Simulation summary

A sheet of Ta4SeTe (+0.75% uniaxial strain in its plane, at right angles to a shortest lattice vector) was studied in PBE, where its average nearest-neighbour interatomic distance equals 2.821 Å, its thickness between the outermost atoms equals 7.534 Å, its shortest center-to-vertex distance in the Se coordination polyhedron equals 2.717 Å, its longest Se bond length in the first coordination shell equals 2.845 Å and its lateral strain ε$_{lat}$ (in-plane) equals -0.270 %. Within PBE, Pt3Sb in I4/mmm (+1.5% shear strain between [100] and [001]) (remark: doubtful: the cell may not be fully relaxed) is found to have an average nearest-neighbour interatomic distance of 2.786 Å, a shortest center-to-vertex distance in the Pt coordination polyhedron of 2.777 Å and a longest Pt bond length in the first coordination shell of 3.136 Å. Within PBE+D3(BJ), WSnSeTe$_{3}$ in P3m1, trigonal (on the lattice of WReSeTe3) is found to have an average nearest-neighbour interatomic distance of 2.798 Å and an average Sn-site bond length (6 nearest neighbors) of 3.009 Å. RuTiAl2 in Fm-3m (on the lattice of RuNiAl2) was studied in PBEsol, where its average nearest-neighbour interatomic distance equals 2.529 Å and its average Ti-site bond length (8 nearest neighbors) equals 2.529 Å. Within PBE, SnSiGe$_{2}$ in Pm, monoclinic (+1.5% shear strain between [001] and [010]) is found to have an average nearest-neighbour interatomic distance of 2.487 Å, a shortest center-to-vertex distance in the Sn coordination polyhedron of 2.630 Å and a longest Sn bond length in the first coordination shell of 2.701 Å. NaLiSn$_{4}$As$_{4}$ in P2/m, monoclinic (+1.6% biaxial strain in the (001) plane, other dimensions held) was studied in r2SCAN, where its average nearest-neighbour interatomic distance equals 2.765 Å, its shortest center-to-vertex distance in the As coordination polyhedron equals 2.700 Å and its longest As bond length in the first coordination shell equals 3.056 Å. MnFeNi$_{2}$ in Pmmm, orthorhombic (-3.6% uniaxial strain along [001], other dimensions held) was studied in PBE, where its average nearest-neighbour interatomic distance equals 2.499 Å, its shortest center-to-vertex distance in the Ni coordination polyhedron equals 2.494 Å and its longest Ni bond length in the first coordination shell equals 2.628 Å. Within PBE, AlB$_{7}$N$_{8}$ in Cm, monoclinic (+3% biaxial strain in the (001) plane, other dimensions held) is found to have an average nearest-neighbour interatomic distance of 1.594 Å, a shortest center-to-vertex distance in the Al coordination polyhedron of 1.805 Å and a longest Al bond length in the first coordination shell of 1.846 Å. An isolated sheet of GeSe (+1.5% biaxial strain in its plane) was studied in LDA, where its average nearest-neighbour interatomic distance equals 2.484 Å, its thickness between the outermost atoms equals 2.589 Å, its shortest center-to-vertex distance in the Ge coordination polyhedron equals 2.484 Å and its longest Ge bond length in the first coordination shell equals 2.653 Å. Within PBE+D3(BJ), TiSn$_{2}$S$_{3}$Se$_{3}$ in P3m1, trigonal (-2.4% uniaxial strain along [1-100]) (remark: doubtful: the cells may differ in a second way, such as a distortion that only some of them made, so their differences needn't come from the stated change) is found to have an average nearest-neighbour interatomic distance of 2.551 Å, a shortest center-to-vertex distance in the Ti coordination polyhedron of 2.432 Å and a longest Ti bond length in the first coordination shell of 2.638 Å. Within PBE, 6H-SiC in P63mc (+1.5% biaxial strain in the (0001) plane, other dimensions held) is found to have an average nearest-neighbour interatomic distance of 1.907 Å, a shortest center-to-vertex distance in the Si coordination polyhedron of 1.904 Å and a longest Si bond length in the first coordination shell of 1.919 Å. PtPdSi in F-43m, cubic (on the lattice of PtNiSi) was studied in PBE, where its average nearest-neighbour interatomic distance equals 2.401 Å and its average Pd-site bond length (4 nearest neighbors) equals 2.401 Å.